InN₄Sc₂Y [C2/m, no. 12] by DFT-HSE06 → theoretical smallest direct gap 2.240 eV
zinc-blende BeS [F4̄3m, no. 216] by DFT-PBEsol → theoretical smallest direct gap 5.527 eV
hexagonal BMg₃N₃, (101̄0) biaxial strain, ε = +1.6% by vdW-DF2 → theoretical smallest direct gap 1.582 eV
CsHSe [R3m, no. 160] by r2SCANh → theoretical smallest direct gap 3.795 eV
KLu2NbO6 [R3] by BLYP → theoretical smallest direct gap 3.340 eV
Ca₂O₃Sr [P3̄m1, no. 164], at 12 gigapascals by DSH → theoretical smallest direct gap 6.862 eV
BiISr₂ [R3̄m, no. 166] by DFT (LDA) → theoretical smallest direct gap 0.943 eV
Ge₄PbS₂SnTe₄ [Cm, no. 8], (001) biaxial strain, ε = +3% by optB88-vdW → theoretical smallest direct gap 0.647 eV
CdI₆RhTl [P312, no. 149] by r2SCANh → theoretical smallest direct gap 2.132 eV
orthorhombic Mo₂O₈Zr, -2% uniaxial strain parallel to [001] by DD-RSH-CAM → theoretical smallest direct gap 6.587 eV
TiSi3C4 [P-4m2] by DD-r2SCANH → theoretical smallest direct gap 2.236 eV
PtSiS [Pca21] by r2SCAN0 → theoretical smallest direct gap 3.136 eV
Ga3BNP3 [Cm] by DFT-HSE06 → theoretical smallest direct gap 0.289 eV
BiNa₂O₆Ta [R3, no. 146], (101̄0) biaxial strain, ε = +0.8% by DD-r2SCANH → theoretical smallest direct gap 3.450 eV
Mg2Si2PSbAs2 [C2], +1.5% biaxial strain in the (001) plane by DFT-PBEsol → theoretical smallest direct gap 0.858 eV
Cl₄SW [P1̄, no. 2] by HSE06+D3(BJ) → theoretical smallest direct gap 2.784 eV